r²SCAN run on MoSi2 (I4/mmm), cleavage fracture on a (001) plane decorated with S_Si substitutional defects, C11b-type structure, S coverage 2.44 nm⁻² (1 per 4 in-plane primitive cells), neutral supercell, cut across a 1.33 Å interplanar gap, both faces Si-terminated (remark: not checked against measurements) finished: change in relaxed ideal work of fracture per S atom (energy at the new surface minus that in the bulk, negative if embrittling) = -2.47 eV, relative change in relaxed cleavage energy compared with the pristine crystal = -19.6 %, energy per unit cross-sectional area to cleave into two relaxed surfaces = 3.96 J/m2